{"compound": "beta-Si3N4", "space_group": "P63/m", "system": "(0001) surface, 5.8 Å film", "method": "AM05", "CBM depth below vacuum [eV]": 3.76, "observed": "Si3N4 (amorphous): electron affinity 2.1 eV"}